Formula & Symmetry & Case & Method & Remark & Result \\
\hline
cubic Ga4SbAs3 & P-43m & O-on-Sb substitution (O_Sb) & DD-RSH-CAM & further charges may be stable & transition level ε(+/-) measured from the VBM 0.71 eV; transition level ε(+/-) measured down from the CBM 0.20 eV \\
orthorhombic Ca4Ni4Ge3(010) surface & Cmcm & terminated by 2 Ca over half a plane of Ca, Ge and 2 Ni & r²SCAN & - & γ_surf 0.88 J m-2 \\
Cu2BeSiS4 & I-42m & Cr on Cu's site & HSE06 & further charges may be stable & transition level ε(+/0) measured from the VBM 0.85 eV; transition level ε(+/0) measured down from the CBM 1.86 eV; transition level ε(0/2-) measured from the VBM 2.58 eV; transition level ε(0/2-) measured down from the CBM 0.13 eV \\
alpha-quartz SiO2 & P3221 & Mg on Si's site next to interstitial H & HSE06 & Mg_Si–H_i(-3) is lower with its parts further apart; the host may rearrange around Mg_Si–H_i(-3); Mg_Si–H_i(-3) may not be converged & M_tot (q = -3) 0 μB \\
triclinic VO(S2O7)(SO4) & P-1 & (010) surface, terminated by O over O and O, from the bulk band edges & HSE06 & - & electron affinity χ 8.26 eV \\
GeO2 & - & Pd migration by the interstitial mechanism, α-quartz, charge 0 & CCSD(T) embedded in RPA+ & this method missed its lab check & migration energy barrier in the [0 0 1] direction 0.41 eV \\
3C-SiC & - & Ni diffusing interstitially, q = 0 & CCSD(T) embedded in RPA+ & The region's orbitals weren't clearly set apart from the rest in both structures, so the two regions may not be alike; It changes RPA+ by unusually much, and no larger region or basis confirmed that; this method missed its lab check & ΔE_m for three-dimensional migration 2.84 eV \\
orthorhombic RbCaBr3(100) surface & Pnma & terminated by 2 Br over Rb, from the bulk band edges & HSE06 & - & ionization energy 8.13 eV \\
tetragonal La2HfIn9 & P4/mmm & neutral vacant La site (Va_La), La-rich conditions & r²SCAN & - & defect formation energy without geometry optimisation 3.46 eV \\
Cd0.25Zn0.75Te & P6_3mc & random substitutional alloy & r2SCAN+rVV10 & - & volume per atom 29.6 Å^3/atom \\
θ-Al2O3 & C2/m & Al vacancy, site 4i at 0.09 0 0.3 & r2SCAN with HSE06 band edges & - & zero-phonon energy for electron capture at a centre of charge -2 3.75 eV; Franck–Condon shift for electron capture at charge -2 1.35 eV; mean phonon energy ħω for electron capture at q = -2 77 meV; lower limit of the Huang-Rhys parameter for electron capture at q = -2 17.4; classical activation energy for non-radiative electron capture by a centre of charge -2 1.07 eV; PL band maximum ħω_max for radiative capture of a CBM electron in charge state -2 2.40 eV \\
Ho6Co2Al & Immm & (101) surface, ending in Al over Co and, on the other side, ending in Co over Ho & r²SCAN & - & mean specific surface energy 1.23 J m-2; mean direction-averaged surface stress (tensile positive) 0.4 N/m \\